Calculated properties

C (Fd-3m), C–H defect pair (C_i–H_i), defect charge of -1
functional: DFT (r2SCAN)
remark: such values missed their lab check
initial-state C 1s binding-energy shift from the perfect crystal (mean over 2 atoms 3.0 Å from the defect's centre): -1.19 eV

4H-SiC (P63mc), interstitial H next to interstitial O, 4H polytype, charge +1, on the C site with 4 Si at 1.88 to 1.90 Å
functional: DFT (r2SCAN)
remark: such values missed their lab check
initial-state C 1s binding-energy shift from the perfect crystal (one atom 0.8 Å from the defect's centre): 1.94 eV
initial-state C 1s binding-energy shift from the perfect crystal (mean over 2 atoms 2.5 Å from the defect's centre): 0.64 eV
initial-state C 1s binding-energy shift from the perfect crystal (mean over 3 atoms 3.0 Å from the defect's centre): 0.25 eV
initial-state C 1s binding-energy shift from the perfect crystal (mean over 2 atoms 3.1 Å from the defect's centre): 0.61 eV
initial-state C 1s binding-energy shift from the perfect crystal (mean over 2 atoms 3.5 Å from the defect's centre): 0.41 eV
initial-state C 1s binding-energy shift from the perfect crystal (one atom 3.7 Å from the defect's centre): 0.86 eV